Computed values

InAlO3 (space group P63/mmc) (at 4.5 GPa) was studied in PBEsol, where its electron effective mass equals 0.27 m_e.

Within PBEsol, LiAgTaNbO6 (space group R3) is found to have an electron effective mass of 1.29 m_e.

Sc2InGaO6 (space group R3) (+3% uniaxial strain along [1-100], other dimensions held) was studied in r2SCAN, where its electron effective mass equals 0.43 m_e.

Te2Ta2O9 (space group Fdd2) was studied in PBE, where its electron effective mass equals 0.92 m_e.

In3Ga2AlP6 (space group Cm) was studied in PBEsol+D3(BJ), where its electron effective mass equals 0.10 m_e.

ordered ZnS0.5Se0.25Te0.25 (space group Pmm2) (-2% (010) biaxial strain) was studied in TPSS, where its electron effective mass equals 0.14 m_e.

Ga8Te3Se3S2 (space group P3m1) was studied in r²SCAN+D4, where its electron effective mass equals 0.16 m_e.

Within PBE, cubic BaTiO3 (space group Pm-3m) (-1.2% biaxial strain in the (001) plane) is found to have an electron effective mass of 0.60 m_e. Experimentally, unstrained BaTiO3 (phase not stated) has an electron mass of 10 m_e (smallest effective mass, slightly oxygen-deficient).

Within PW91, K2NbBiO6 (space group Fm-3m) is found to have an electron effective mass of 0.25 m_e.

Within PBE, ordered Cd0.5Zn0.5S (space group P3m1) (uniaxially strained by +3% along [11-20], zero transverse strain) is found to have an electron effective mass of 0.14 m_e.

rocksalt MgO was studied in PBE, where its electron effective mass equals 0.34 m_e.

Within vdW-DF, ordered In0.25Ga0.75Te0.5Se0.5 (space group P3m1) is found to have an electron effective mass of 0.08 m_e.

K2TiAs2 (space group Ibam) was studied in PBE, where its electron effective mass equals 1.79 m_e.

Within PBE, YLuIn2O6 (space group I-42m) is found to have an electron effective mass of 0.30 m_e.

WPbO4 (space group Pnna) was studied in PBEsol, where its electron effective mass equals 3.08 m_e.

Within rev-vdW-DF2, Ge4STe3 (space group Pm) (remark: doubtful: the gap is so narrow that the bands may be inverted) is found to have an electron effective mass of 0.16 m_e.

alpha-NaS (space group P-62m) (-1% uniaxial strain along [1-100]) was studied in PBE+D4, where its electron effective mass equals 0.38 m_e.

TiGe3O8 (space group C2/m) (+2% (010) biaxial strain, out-of-plane dimension fixed) was studied in r²SCAN+rVV10, where its electron effective mass equals 1.26 m_e.

Within PBE+D3(BJ), InGa5Se4S2 (space group Cm) (+1.2% (100) biaxial strain) is found to have an electron effective mass of 0.13 m_e.

Within mBJ, Zn2SiGeN4 (space group Pc) (-2% biaxial strain in the (001) plane) is found to have an electron effective mass of 0.32 m_e.

SnGe4C (space group P21) was studied in r2SCAN, where its electron effective mass equals 0.08 m_e.

TiSiN2O (space group Cm) was studied in LDA, where its electron effective mass equals 1.76 m_e.

ordered Sn1.5Ge0.5SiN4 (space group Pm) was studied in revPBE, where its electron effective mass equals 0.26 m_e.

Within PBE, ordered CuIn0.5Al0.5O2 (space group R-3m) is found to have an electron effective mass of 0.53 m_e.